Q: What does PBEsol give for the band of the bend of OH bonded to Si (mixed with the Si-O stretch of OH bonded to Si; motion of the slab's own bonds; 4 modes per cell) at the reacting site after the step O-H* + SiMe3Cl → O-SiMe2Cl* + CH4 on hydroxylated (101) face of α-cristobalite SiO2 with 4.9 OH nm⁻² present as single silanols (1.6 nm² per periodic cell) (remark: not checked against measurements; the product may have lower forms; rough, from few k-points)?
A: The I_IR per cell (in-plane, x + y) is 550 km/mol.

Task: estimate the rev-vdW-DF2 result for the band of the rock of CH3 bonded to Si (the highest in wavenumber of 3 such; 3 modes per cell) at the reacting site after the step O-H* + SiMe3(NMe2) → O-SiMe3* + HNMe2 on amorphous InGaZnO4 with a surface OH density of 6.9 nm⁻² (1.2 nm² per periodic cell) (remark: not checked against measurements; one small patch, and a learned potential made the glass; the product may have lower forms).
Answer: infrared intensity per cell for polarization perpendicular to the surface 43 km/mol

Q: What does rev-vdW-DF2 give for the band of the symmetric Ru-C stretch of C bonded to O and Ru (one mode per cell) at the reacting site after the step Ru(chd)(CO)3 → Ru(chd)(CO)2* + CO (chd = 1,3-cyclohexadiene) on β-Si3N4(0001) with 6.0 NH2/nm² and 6.0 NH/nm² (1.5 nm² per periodic cell) (remark: not checked against measurements; the product may have lower forms; less sure, as it couples to atoms that were held)?
A: The infrared intensity per cell for polarization perpendicular to the surface is 0.3 km/mol.

Task: estimate the r²SCAN+rVV10 result for the band of the rock of SiH3 bonded to Si (2 modes per cell) at the reacting site before the step SiH3* → SiH* + H2(g) (at two bonded surface atoms (Si-SiH3 and Si-H)) on otherwise H-covered Si(110) (1.3 nm² cell) (remark: not checked against measurements).
Answer: infrared intensity per cell for polarization perpendicular to the surface 1.7 km/mol

Q: What does rev-vdW-DF2 give for the band of the C-C stretch of CH bonded to two C and Ru (mixed with the bend of CH bonded to two C and two Ru; bend of CH bonded to two C and Ru; the 2nd highest in wavenumber of 3 such; one mode per cell) at the reacting site after the step RuCp2 → C10H9Ru* + H* (RuCp2 dissociates at a C-H bond of a ring) on O/Ru(0001) at θ = 1/4 ML, hcp hollow sites, (2×2) (1.0 nm² per periodic cell) (remark: not checked against measurements; the product may have lower forms)?
A: The infrared intensity per cell for polarization perpendicular to the surface is 0.0 km/mol.